crystal & symmetry & system & method & remark & result \\
\hline
F on O's site in amorphous In-Zn oxide (In:Zn = 2:1) & - & mean over sites & HISS + transition-state theory with r2SCAN prefactors & a learned potential made the glass; not checked against measurements; a lower hop is often missed; one hop doesn't show how mobile it is & log10 of the F jump frequency per second via the lowest-barrier path, q = +1, at 100 °C -4.6; log10 of the F jump frequency per second via the lowest-barrier path, q = +1, at 250 °C 0.6; log10 of the F jump frequency per second via the lowest-barrier path, q = +1, at 400 °C 3.5 \\
Mo substituting for Ni at the Σ11 (113)[1-10] symmetric tilt grain boundary in fluorite NiSi2 & - & one solute atom per 0.72 nm² & PBEsol & not checked against measurements; the cut leaves faces that lie above the crystal's plain ones & free-surface minus interface segregation energy per solute atom (Rice-Wang, negative = embrittling), with the solute at its as-cleaved surface site 1.02 eV \\
a shorted capacitor of wurtzite Al0.67Sc0.33N (0001) between Mo(110) electrodes & - & 8 cation planes thick, ordered alloy with zigzag chains of the rarer cation, bcc Mo strained to fit the film, abrupt single-domain model, with 1/3 N added for each outermost cation at its top interface, at the top electrode & RPBE on r2SCAN+rVV10 geometries & the same calculation in r2SCAN+rVV10 missed its lab check; an electrode reconstructed; includes any change in the interface's bonding & Φ$_{n}$(P away from electrode) − Φ$_{n}$(P toward electrode) -0.38 eV \\
amorphous phase of GeS$_{2}$ & - & reaction Ge-S + HCl → Ge-Cl + H-S of one molecule with one Ge-S bond, averaged over 3 representative bonds & r2SCAN+rVV10 & this method missed its lab check on reaction energies; a learned potential made the glass & product-state energy with the free molecule plus empty glass as the zero of energy (negative = more stable) 0.02 eV \\
Al$_{3}$Lu & Pm$\bar{3}$m & complex of the nitrogen interstitial and an aluminum vacancy & RPBE + defect scattering theory & not checked against measurements & dρ_0/dc (c → 0) 18.4 μΩ cm per at.% \\
the reaction Ru(CH2CHCH2)2(cod)* → Ru(cyclo[CCH2CH2CHCHCH2CH2CH])(CH2CHCH2)2* + H* on Ru(0001) precovered with 7.5 CO per nm² & - & 1.59 nm² cell, cod: 1,5-cyclooctadiene & optB88-vdW//rev-vdW-DF2 & the same calculation in rev-vdW-DF2 missed its lab check on clean surfaces' barriers; the barrier may be too high, as the path starts above the reactants' lowest state & reaction barrier measured from the adsorbed reactant 1.84 eV \\
a-Ga-Zn-O (cation ratio Ga:Zn = 1:5) & - & Zn atom (bonded to 4 O; 3.30 Å from the defect) at interstitial H (charge +1; as a hydroxyl; nearest metals Ga at 2.5 Å, Zn at 2.6 Å, Zn at 2.9 Å, Zn at 2.9 Å and Zn at 3.0 Å) & LAK on r2SCAN geometries & such values missed their lab check; a learned potential made the glass & ⁶⁷Zn quadrupolar coupling constant C_Q -19.2 MHz \\
w-aluminium nitride & - & complex of beryllium substituting for aluminum and zirconium substituting for aluminum, charge +1, spin 1/2, about C1 symmetry, nucleus: N with 4 Al at 1.89 to 1.90 Å, 2.88 Å from the atom with the most spin & r2SCAN on HSE06 geometries & in a test radical the isotropic part was over 25% off the all-electron value & ¹⁴N isotropic hyperfine coupling constant 4.78 MHz; axial part b of the ¹⁴N hyperfine interaction (A∥ = a$_{iso}$ + 2b) 2.98 MHz \\
loss of SiH$_{3}$ from adsorbed Si$_{3}$H$_{8}$, giving SiH$_{3}$SiH$_{2}$* and SiH$_{3}$*, on Si-terminated TaSi$_{2}$(10$\bar{1}$2) already carrying 7.9 CH$_{3}$O per nm² & - & supercell area of 1.53 nm² & rev-vdW-DF2 & this method missed its lab check on clean surfaces' barriers; the surface itself rearranges; the layer rearranges into a lower form than its reference; an adsorbed state may be short-lived; it may split as it lands; the layer has a lower arrangement that the search missed; counts from the reactant's rearranged layer; the top may be too high, as its layer is in a higher form than the reactant's; the search may have missed a lower arrangement of the layer; may include a further rebuilding of the surface; getting through the layer probably has a higher barrier; only an estimate, as no saddle converged & reaction barrier measured from the adsorbed reactant 1.51 eV \\
amorphous InGaZnO$_{4}$ slab bearing 6.9 OH per square nanometer of surface & - & band of the Mo-O stretch of O bonded to Ga and Mo (mixed with the Ga-O stretch of O bonded to Ga and Mo; bend of OH bonded to two Zn; one mode per cell) at the reacting site before the step O-H* + O-MoO2Cl* → (O)2MoO2* + HCl (earlier: MoO2Cl2 binds at O-H and loses Cl as HCl), 1.2 nm² surface cell & r2SCAN+rVV10 & not checked against measurements; one small patch, and a learned potential made the glass & IR band intensity per simulation cell (electric field along the surface normal) 8.3 km/mol \\
2H-CdS (P6₃mc) with Cl substituting for 1.39% of the S, 2.8×10²⁰ cm⁻³ & - & uncharged dopants in a regular array, lattice held at its r2SCAN+rVV10 size and shape before doping, 3m symmetry at the dopant & r2SCAN & not checked against measurements & average distance from Cl to its nearest neighbors 2.758 Å; min. NN distance of Cl 2.752 Å; maximum nearest-neighbor (NN) distance d$_{max}$ of Cl 2.777 Å; Cl off-center displacement 0.00 Å; average bond length of the replaced host atom before doping 2.534 Å \\
[Ti(C$_{2}$O$_{4}$)$_{2}$(OH)$_{2}$]²⁻(aq) + C$_{2}$H$_{2}$O$_{4}$(aq) ⇌ [Ti(C$_{2}$O$_{4}$)$_{3}$]²⁻(aq) + 2 H$_{2}$O & - & ligand, in any protonation state: oxalate & PBE0-D3(BJ)/SMD//B3LYP-D4 with 12 explicit outer waters & not checked against measurements, and ωB97M-V/SMD's mean absolute error on binding constants is 2.5 log units & log K at 25 °C 1.1 \\
non-crystalline In–Ga–Zn oxide with [In]:[Ga]:[Zn] = 2:3:1 & - & O atom (bonded to 2 In and 1 Ga; 3.17 Å from the defect) at an O vacancy (charge +2; the missing O was bonded to 1 In and 2 Ga; nearest metals Ga at 2.2 Å, In at 2.2 Å, Ga at 2.8 Å, Zn at 3.0 Å and In at 3.1 Å) & r2SCAN & not checked against measurements; a learned potential made the glass; without the cell's charged background, about 0.2 eV higher per unit of positive charge; with the core hole its sign may differ & O 1s binding energy shift without final-state effects, relative to the O average in the defect-free film 0.06 eV; O 1s binding energy shift in the initial-state approximation, relative to the same atom without the defect 0.05 eV \\
surface reaction Al(CH$_{3}$CH(CH$_{2}$)CH$_{3}$)Cl(ads) → Al(CH$_{3}$CH(CH$_{2}$)CH$_{3}$)(ads) + Cl(ads) on Ni$_{2}$Al$_{3}$(10$\bar{1}$1) with Al termination & - & - & rev-vdW-DF2 & this method puts whole depositions too far uphill & surface reaction energy ΔE, each adsorbate in its own cell -0.47 eV \\
monolayer of WS2 & - & one impact of a neutral 15 eV Ar atom, incident along the normal, aimed at a point 0.1 Å from the middle of the widest gap between the top atoms, on a line that passes 1.73 Å from S at the top and 1.87 Å from S at the top, slab at 0 K, depths below the host's highest atom, negative above it & r2SCAN molecular dynamics & one trajectory, not a mean & projectile KE after 1.3 fs 15.02 eV; projectile KE after 8.9 fs 14.86 eV; projectile KE after 16.7 fs 13.85 eV; projectile KE after 25 fs 10.25 eV; projectile KE after 33.3 fs 4.85 eV; projectile KE after 39.1 fs 2.02 eV \\
Si$_{2}$H$_{6}$ on aminated monoclinic HfO$_{2}$(001) bearing 3.8 nm⁻² bridging NH$_{2}$ and 3.8 nm⁻² bridging OH & - & molecular adsorption, coverage 0.95 nm⁻² & RPBE-D3//r2SCAN+rVV10 & not checked against measurements; the surface is metastable, as it has a lower form & adsorption energy (negative if bound) -0.48 eV \\
a-In-Ga-O (cation ratio In:Ga = 1:5) & - & O atom (neighbours Ga at 1.85 Å (which has 4 O), Ga at 1.89 Å (4 O), Ga at 1.94 Å (3 O); 3.32 Å from the defect) at an O vacancy with one H 2.1 Å away (charge 0; as H on metal; the missing O was bonded to 3 Ga; the metals nearest to the vacant site are Ga at 1.7 Å, Ga at 2.2 Å, Ga at 2.4 Å, Ga at 3.2 Å and Ga at 3.4 Å) & LAK on r2SCAN geometries & a learned potential made the glass; this form is never the stable one in HSE06 & s-like net spin within the atom's PAW radius 0.009 electrons; p-electron spin moment of the atom within its PAW sphere 0.055 electrons \\
CdTe (F-43m) at a substitutional P doping level of 4.5×10²⁰ cm⁻³ (Te-site dopant fraction x = 3.12%) & - & without spin-orbit coupling, r2SCAN+rVV10 cell size and shape kept as before doping, periodically spaced neutral dopants & HSE06 on r2SCAN geometries & not checked against measurements & hole–dopant scattering potential (rms matrix element × cell volume) for states 0.48 Å⁻¹ apart and 0.18 eV from the band edge 48 eV Å³ \\
(010) YF$_{3}$ & - & reaction YBr3* → Y vacancy + YBr3(g) at a top Y atom (originally bonded to 8 F), 1.66 nm² supercell & RPBE//r2SCAN+rVV10 & not checked against measurements & energy cost of releasing the etch product from the surface into the gas phase 2.57 eV \\
BiSbTe$_{3}$ & P2/m & cobalt substituting for bismuth, atomically ordered alloy & HSE06 & a charge may not be stable; a further charge may be stable; this method missed its lab check & lowest thermodynamically stable charge state -2 e \\
an extra Mo atom in amorphous SiO2 of low density & - & charge 0, mean over cells & r2SCAN+rVV10 on r2SCAN geometries & not checked against measurements; the glass is a bond-switching model; an electronic state is unsure & diffusion barrier for 10 Å of travel starting at the global-minimum site 1.98 eV \\
amorphous Ga2O3 & - & O atom (of a hydroxyl; neighbours Ga at 1.87 Å (which has 4 O), Ga at 1.98 Å (5 O); H at 0.967 Å; 0.97 Å from the defect) at interstitial H (charge +1; as a hydroxyl; nearest metals Ga at 2.4 Å, Ga at 2.4 Å, Ga at 2.8 Å, Ga at 3.0 Å and Ga at 3.3 Å) & r2SCAN with a full core hole & such values missed their lab check; a learned potential made the glass & defect-induced shift of the same atom's O K-edge onset 2.32 eV; shift of the intensity-weighted mean energy of the O K-edge absorption vs. the same atom with the defect absent 0.92 eV \\
surface reaction SiH$_{3}$CH$_{3}$_ad → SiH$_{2}$CH$_{3}$_ad + H_ad on Si-terminated MoSi$_{2}$(112) (tetragonal phase) in the presence of 8.1 coadsorbed Cl per nm² & - & supercell area of 1.24 nm² & rev-vdW-DF2 & this method missed its lab check on clean surfaces' barriers; the surface itself rearranges; the layer has a lower arrangement that the search missed; the layer rearranges into a higher form than its reference, and a lower one may exist; may include a further rebuilding of the surface & reaction barrier measured from the adsorbed reactant 1.68 eV \\
thermal ALD of Rh on Rh(100) from Rh(hfac)(CO)2, then O3 & - & doses: 10 Pa for 2 s then 100 Pa for 10 s, with 5 s purges, hfac: hexafluoroacetylacetonate & a mean-field microkinetic model on RPBE//rev-vdW-DF2 (worse than guessing on published processes) & this model missed its lab check; depends on steps whose barriers are unknown; the model has no sink for the precursor's carbon, so any that stays limits growth; saturation is unsure, as dense layers rebuild the surface; etching; that may be false, as this functional puts deposition too far uphill; the outcome rests on a by-product's vapour pressure, which is very unsure; etching may be this functional's error & net per-cycle Rh growth at 400 °C -2.6 atoms/nm² \\
Si$_{0.5}$Ge$_{0.5}$(100)(2×1) with two H per dimer (one on each atom) & - & etch step (*Si)SiH3 → *SiH + SiH2(g) (SiH2 leaving; once the site has reacted with 2 H2), at the Si initially bonded to H at 1.48, 1.48 and 1.49 Å and to Si at 2.35 Å, breaking its 1.48 Å and 2.35 Å bonds, 1.22 nm² cell & r2SCAN+rVV10 & may include the relief of strain in an etched pit; one random arrangement of the alloy & length of the newly formed Si–H bond in the product 1.49 Å \\
[Sc(C$_{2}$H$_{7}$O$_{7}$P$_{2}$)(H$_{2}$O)$_{6}$]2+ cation in aqueous media & - & square antiprismatic, singlet, ligand bound by 2 phosphoryl O, protonated at alcohol O and phosphoryl O ×3; ligand, in any protonation state: 1-hydroxyethane-1,1-diphosphonate & ωB97M-V/SMD//B3LYP-D4 with no outer waters & - & lowest Wiberg bond order from Sc to the ligand's phosphoryl O 0.38; maximal Wiberg bond index from Sc to a ligand phosphoryl O atom 0.45; lowest Sc–O(H2O) WBI 0.28; maximum scandium–water bond order (Wiberg) 0.32 \\
hydroxylated α-Al$_{2}$O$_{3}$(0001) surface with 15.3 nm⁻² of bridging OH & - & reaction O-H* + NbF5 → O-NbF4* + HF (first ligand exchange), cell area 1.37 nm² & r2SCAN+rVV10 & charges from the smooth valence density & Bader charge Q$_{B}$ (reacting H, TS) 0.69 e; Bader charge Q$_{B}$ (reacting Nb, TS) 3.05 e; Bader charge Q$_{B}$ (reacting F, TS) -0.76 e \\
germanium (100) (clean p(2×2) asymmetric-dimer starting surface, HBr uptake 1.6 nm⁻²) & - & recoil ejection of Br from the surface, 1.28 nm² slab at 0 K, outermost Br with 1 bond to substrate Ge, launched at 3.871 eV along the outward normal, single run & r2SCAN molecular dynamics & - & F$_{restoring}$ on Br at t = 18.39 fs 1.95 eV/Å; F$_{restoring}$ on Br at t = 38.19 fs 1.74 eV/Å; F$_{restoring}$ on Br at t = 62.39 fs 1.35 eV/Å; F$_{restoring}$ on Br at t = 90.99 fs 0.85 eV/Å; F$_{restoring}$ on Br at t = 128.39 fs 0.41 eV/Å \\
ZnO (wurtzite), Si content 2.08% of cation sites, compensating cation vacancies 2.08% of cation sites & - & stress-free, one Zn$_{46}$SiO$_{48}$ SQS, most favourable unconstrained ferroelectric reversal path identified in a cell of 48 f.u. & LDA & not checked against measurements & ferroelectric switching barrier 59.3 meV per formula unit \\
decomposition of surface-bound BH$_{3}$ to surface-bound BH$_{2}$ and H on Mo(321) with 6.3 coadsorbed I atoms per nm² & - & supercell area of 1.11 nm² & rev-vdW-DF2 & this method missed its lab check on clean surfaces' barriers & reaction barrier measured from the adsorbed reactant 0.16 eV; reverse reaction barrier with respect to separately adsorbed products 0.72 eV; change in transition-state energy from the clean surface, with both energies relative to the gas 0.79 eV \\
rock-salt-structured CaO with Ca-site Zn substitution (4 in 16 f.u.) & - & P1, one SQS, σ$_{ij}$ = 0, pseudocubic frame with a ≤ b ≤ c & r2SCAN+rVV10 & not checked against measurements; functionals give different space groups & cell length a 4.636 Å; lattice constant b 4.643 Å; unit-cell edge length c 4.692 Å; V/Z 25.25 Å^3; maximum deviation of the cell angles from 90° 0.1 degrees \\
wet-etch step in which aqueous HF$_{2}$⁻ breaks the In-N bond of the InN cluster model In(OH)$_{2}$(H$_{2}$O)-NHIn(OH)$_{2}$(H$_{2}$O) & - & pathway with the entering group first bound to the metal, at 1 M etchant with 3 more explicit waters & LC-ωPBE-D3(BJ)/SMD//B3LYP-D4 & this method missed its lab check; includes the metal's uptake of water; the metal may hold too few waters; forms with a further bridge, which can be much lower, were left out & Gibbs energy change ΔG for forming the prereaction complex from the separated reactants at 25 °C -39.1 kJ/mol; relative free energy of TS2 at 25 °C (In-F bond formation, separated reactants taken as zero) -28.1 kJ/mol; ΔG(TS3, In–N cleavage) vs. separated reactants at 25 °C 5.4 kJ/mol \\